{"compound": "monoclinic O1 P2 Ti1 Zr1", "space_group": "No. 12", "method": "DFT-PBEsol", "density of states within about 0.2 eV of the Fermi energy [states/eV per atom]": 0.187}
{"compound": "orthorhombic Fe3 Ni1", "space_group": "No. 47", "method": "DFT (r2SCAN)", "density of states within about 0.2 eV of the Fermi energy [states/eV per atom]": 0.645, "Fermi velocity averaged over the Fermi surface [10⁵ m/s]": 4.064, "near-EF spin polarization [%]": -59.45, "largest atomic spin magnetic moment [μB]": 2.973}
{"compound": "trigonal Pt3 S6 Te2 Ti1", "space_group": "No. 156", "method": "r²SCAN+rVV10", "density of states within about 0.4 eV of the Fermi energy [states/eV per atom]": 0.630, "near-EF spin polarization [%]": 8.99, "largest atomic spin magnetic moment [μB]": 0.231}
{"compound": "rhombohedral Ag1 As1 Si1", "space_group": "No. 160", "method": "PBEsol on HSE06 bands + SOC", "μe,∥c (300 K) [cm2/V·s]": 1695, "hole mobility μh at 300 K (averaged over directions) [cm2/V·s]": 608.4, "hole drift mobility μp (⊥ c, T = 300 K) [cm2/V·s]": 849.7, "300 K hole mobility along the crystallographic c axis [cm2/V·s]": 125.8}
{"compound": "tetragonal Cu1 Ir2 Ta1", "space_group": "No. 123", "method": "DFT-PBEsol", "single-crystal elastic constant C13 [GPa]": 240.8, "single-crystal elastic constant C33 [GPa]": 423.9, "single-crystal elastic constant C44 [GPa]": 157.1, "directionally averaged bare plasma frequency [eV]": 3.564, "in-plane Drude plasma frequency [eV]": 3.696, "intraband plasma frequency ωp (E ∥ c) [eV]": 3.284}
{"compound": "WMo4", "space_group": "C2/m", "method": "HSE03", "calculated band gap [eV]": 0.0}
{"compound": "orthorhombic Al2 In1 P3", "space_group": "No. 31", "method": "DFT-PBEsol", "modulus of rigidity (Hill average) [GPa]": 40.81, "isotropic Young's modulus in the Voigt–Reuss–Hill (VRH) scheme [GPa]": 104.5, "Poisson's ratio (Voigt–Reuss–Hill average)": 0.281, "Vickers hardness HV from an empirical formula [GPa]": 6.162, "longitudinal wave speed cL in a polycrystal [km/s]": 6.370}
{"compound": "orthorhombic ordered YTiSi0.5Ge0.5", "space_group": "No. 74", "method": "vdW-DF3-opt1", "density of states within about 0.4 eV of the Fermi energy [states/eV per atom]": 1.082, "E_mix (ref. YTiGe and YTiSi, both P4/nmm) [meV/atom]": 0.038}
{"compound": "In3GaAsSb3", "space_group": "R3m", "method": "HISS", "remark": "doubtful: the gap is so narrow that the bands may be inverted", "CBM effective mass [mₑ]": 0.03}
{"compound": "tetragonal B1 Ca1 Ge2 Ru2", "space_group": "No. 123", "method": "SOGGA", "volume per atom [Å3/atom]": 15}
{"compound": "InGa2AlAsSb3", "space_group": "Cm", "method": "PBE0", "remark": "doubtful: it includes the strain energy of another functional's geometry", "E_mix (ref. Ga3AlAsSb3 and In3AlAsSb3, both Cm) [meV/atom]": -11.46}
{"compound": "monoclinic K2 Sc1 Te4 Y1", "space_group": "No. 10", "method": "PET-MAD-S 1.6+D3(BJ) (machine-learned potential)", "modulus of rigidity (Hill average) [GPa]": 21.60, "isotropic Young's modulus in the Voigt–Reuss–Hill (VRH) scheme [GPa]": 53.11, "Poisson's ratio (Voigt–Reuss–Hill average)": 0.229, "longitudinal wave speed cL in a polycrystal [km/s]": 3.693, "aggregate shear-wave velocity VS [km/s]": 2.188, "ΘD (elastic) [K]": 224.4}
{"compound": "cubic ordered Mg0.25Cd0.75S", "space_group": "No. 215", "method": "hybrid DFT (HSE06)", "remark": "without LO-TO splitting", "maximum zone-center phonon frequency (no LO-TO splitting) [cm⁻¹]": 326}
{"compound": "PtCl3I", "space_group": "C2/m", "system": "+2.4% biaxial strain in the (001) plane, other dimensions held", "method": "rVV10", "nearest-neighbor distance averaged over all atoms [Å]": 2.462, "distance from chlorine to the closest atom in its first coordination shell [Å]": 2.375, "maximum first-shell bond length around chlorine [Å]": 2.486}
{"compound": "cubic Fe1 Mo1 V2", "space_group": "No. 225", "method": "DFT (r2SCAN)", "density of states within about 0.2 eV of the Fermi energy [states/eV per atom]": 0.381}
{"compound": "cubic Ga2 Pt1 Ru1", "space_group": "No. 225", "method": "DFT (r2SCAN)", "density of states within about 0.2 eV of the Fermi energy [states/eV per atom]": 0.377, "directionally averaged bare plasma frequency [eV]": 5.100, "ρ × λ (directional average) [10⁻¹⁶ Ω m²]": 15.16}
{"compound": "orthorhombic Br2 I1 Tl3", "space_group": "No. 71", "method": "BEEF-vdW", "E_form [eV per atom]": -1.0}
{"compound": "SrAl2Te2Se2", "space_group": "Pnc2", "method": "AM05", "direction-averaged hole mass mh (harmonic mean) [mₑ]": 0.669, "E_mix (ref. SrAl2Te4 and SrAl2Se4, both P4/nbm) [meV/atom]": 18.17}
{"compound": "hexagonal Mn1 Pd5", "space_group": "No. 189", "system": "shear strain of +2.25% between the [1-100] and [11-20] directions", "method": "hybrid DFT (HSE06)", "remark": "not the ground state", "total magnetic moment per atom [μB/atom]": 1.0}
{"compound": "AuAg", "space_group": "R-3m", "method": "EAM (force field)", "volume per atom [Å3/atom]": 17}
{"compound": "monoclinic ordered Sc0.25Ga0.25Al0.5N", "space_group": "No. 8", "system": "-1% uniaxial deformation along [001]", "method": "DFT-PBEsol", "length of lattice vector a [Å]": 11.75, "b [Å]": 3.229, "cell length c [Å]": 5.527, "theoretical density [g/cm^3]": 4.034, "nearest-neighbor distance averaged over all atoms [Å]": 1.920, "distance from aluminum to the closest atom in its first coordination shell [Å]": 1.879}
{"compound": "Tl2BaSn2Te4", "space_group": "C2/m", "system": "+3% uniaxial strain along [010]", "method": "DFT-PBEsol", "remark": "without LO-TO splitting", "maximum zone-center phonon frequency (no LO-TO splitting) [cm⁻¹]": 144}
{"compound": "rhombohedral Ni2 Pd1 Sn4", "space_group": "No. 166", "method": "DFT (r2SCAN)", "length of lattice vector a [Å]": 4.153, "cell length c [Å]": 26.81, "theoretical density [g/cm^3]": 8.691, "nearest-neighbor distance averaged over all atoms [Å]": 2.619, "distance from palladium to the closest atom in its first coordination shell [Å]": 2.649, "maximum first-shell bond length around palladium [Å]": 2.769}
{"compound": "rhombohedral Al2 Ni1 Rh1", "space_group": "No. 160", "method": "DFT-PBEsol", "lowest optical phonon frequency at Γ (imaginary shown as negative) [cm⁻¹]": 90.09}
{"compound": "Mg2Sc2Cu3Zn", "space_group": "P-4m2", "method": "DFT (LDA)", "volume per atom [Å3/atom]": 15}
{"compound": "BaLaPd2P2", "space_group": "P-3m1", "system": "at 3 GPa", "method": "hybrid DFT (HSE06)", "remark": "without LO-TO splitting", "maximum zone-center phonon frequency (no LO-TO splitting) [cm⁻¹]": 282}
{"compound": "tetragonal Al1 Cu8", "space_group": "No. 139", "method": "PBEsol+SOC", "density of states within about 0.2 eV of the Fermi energy [states/eV per atom]": 0.309}
{"compound": "monoclinic ordered Sr0.5Ca0.5I2", "space_group": "No. 10", "system": "(100) in-plane biaxial strain of +2%", "method": "r²SCAN-L", "calculated direct gap Eg,dir [eV]": 3.943}
{"compound": "shirokshinite (K0.5Na0.5MgSi2O5F)", "method": "DFT (r2SCAN)", "length of lattice vector a [Å]": 5.291, "b [Å]": 9.079, "cell length c [Å]": 10.24, "theoretical density [g/cm^3]": 2.898, "nearest-neighbor distance averaged over all atoms [Å]": 1.791, "β (conventional cell) [deg]": 101.3}
{"compound": "InGeS3", "space_group": "C2/m", "method": "rVV10", "remark": "without LO-TO splitting", "maximum zone-center phonon frequency (no LO-TO splitting) [cm⁻¹]": 395}
{"compound": "tetragonal Cu1 Pd2 Sc3", "space_group": "No. 123", "method": "SG4", "K0 [GPa]": 113}
{"compound": "Nb4Ir4Ga2BiSb", "space_group": "I-4", "method": "LDA+U", "volume per atom [Å3/atom]": 19}